{"formula": "interstitial H in amorphous InGaZnO4 of low density (5.53 g/cm³)", "case": "168-atom sample no. 2, Fermi level at the conduction band minimum, against ½H2", "xc": "HSE06 (relaxed in HSE06)", "remark": "a learned potential made the glass; the activation energy is too high, to judge by measurements", "E_f + Em (lowest formation energy, long-range migration barrier), q = +1 [eV]": 0.44}